crystal; case; theory; remark; result
AlH(CH3)2Cl* + RuCl3* → Ru(CH3)Cl3* + AlH(CH3)Cl* step on the (110) surface of RuAl with mixed Al/Ru termination; -; r²SCAN+rVV10//rev-vdW-DF2; "the same calculation in rev-vdW-DF2 missed its lab check; only an estimate, as no saddle converged; the slab's lower magnetic state isn't used"; barrier height from the separately adsorbed reactants 0.27 eV
the reaction Rh(CH2CHCHCH2)(Cp)* + O* → Rh(Cp)* + CH2CHCHCH2O* on Rh(211) precovered with 7.9 O per nm²; 1.78 nm² cell; RPBE//rev-vdW-DF2; the layer rearranges into a higher form than its reference, and a lower one may exist; barrier height from the separately adsorbed reactants 1.79 eV
reaction TiCl4* + H* → TiCl3* + HCl* on Al-terminated γ-TiAl(110) precovered with 8.8 H per nm²; surface cell area 1.37 nm²; RPBE//rev-vdW-DF2; "the barrier may be too high, as the path starts above the reactants' lowest state; the layer rearranges into a higher form than its reference, and a lower one may exist; only an estimate, as no saddle converged"; "barrier height from the separately adsorbed reactants 2.53 eV; TS energy shift, covered minus clean surface, gas-referenced 0.54 eV"
the reaction Mo((CH3)3CN)2Cl2* + Al* → Mo((CH3)3CN)2Cl* + AlCl* on Mo(110) precovered with 14.3 Al per nm²; 1.75 nm² cell; rev-vdW-DF2; "this method missed its lab check on clean surfaces' barriers; an adsorbed state may be short-lived; it may split as it lands"; barrier height from the separately adsorbed reactants 0.41 eV
reaction of adsorbed Ir(CH2CHCH2)3 with adsorbed O to give adsorbed Ir(CH2CHCH2)2(CH2CCH2) and adsorbed OH on Ir(211) pre-covered with 7.7 O atoms per nm²; surface cell area 1.82 nm²; r²SCAN+rVV10//rev-vdW-DF2; "the same calculation in rev-vdW-DF2 missed its lab check on clean surfaces' barriers; the surface itself rearranges; the layer rearranges into a higher form than its reference, and a lower one may exist"; barrier height from the separately adsorbed reactants 0.32 eV
reaction Ru(tmm)(CO)3* + O* → Ru(CO)3* + CH2C(CH2)CH2O* on Ru(10-15) precovered with 8.9 O per nm²; 1.69 nm² cell, tmm: trimethylenemethane; r²SCAN+rVV10//rev-vdW-DF2; "the same calculation in rev-vdW-DF2 missed its lab check on clean surfaces' barriers; the layer rearranges into a higher form than its reference, and a lower one may exist; an adsorbed state may be short-lived; the layer rearranges into a lower form than its reference; the layer has a lower arrangement that the search missed; the barrier may be far too high, as the path may not begin at the reactant's lowest pose; the search may have missed a lower arrangement of the layer; the barrier may be too low, as DFT didn't follow the whole path; DFT didn't follow the whole path"; barrier height from the separately adsorbed reactants 2.37 eV
surface reaction MoO2Cl2* + SiI3* → MoO2Cl* + SiClI3* on the Si-terminated (10-11) surface of hexagonal MoSi2; -; r²SCAN+rVV10//rev-vdW-DF2; "the same calculation in rev-vdW-DF2 missed its lab check; the surface itself rearranges; an adsorbate has partly split; a lower path, on which other bonds change too, may exist"; barrier height from the separately adsorbed reactants 2.60 eV
TiCl4* + SiCl3* → TiCl3* + SiCl4* on Si/Ti-terminated C54-phase TiSi2(131), indexed in the a < b < c setting; -; r²SCAN+rVV10//rev-vdW-DF2; "the same calculation in rev-vdW-DF2 missed its lab check; further bonds break past the saddle"; barrier height from the separately adsorbed reactants 1.52 eV
reaction of Al(N(CH3)2)2* with ZrBr4* to Al(N(CH3)2)2Br* + ZrBr3* on the Al-terminated (110) face of D023 ZrAl3; -; RPBE//rev-vdW-DF2; -; barrier height from the separately adsorbed reactants 0.67 eV
step AlH(CH3)2I* + Cu* -> AlH(CH3)I* + Cu(CH3)* over Al/Cu-terminated η2-CuAl(001), axes b < c < a; -; RPBE//rev-vdW-DF2; -; barrier height from the separately adsorbed reactants 0.76 eV